First-principles data

formula & symmetry & case & theory & remark & smallest-magnitude principal value of the ²⁹Si hyperfine tensor [MHz] & ²⁹Si principal hyperfine coupling constant (intermediate in magnitude) [MHz] & largest-magnitude principal component of A(²⁹Si) [MHz] \\
\hline
diamond cubic elemental silicon & Fd-3m & Au at a substitutional site complexed with C at an interstitial site, charge -2, spin 1/2, about Cs symmetry, nucleus: Si with 4 Si at 2.30 to 2.36 Å, 3.35 Å from the atom with the most spin, mean of 2 alike & HSE06 & the isotropic part lacks core polarization & -40.9 & -41.7 & -59.2 \\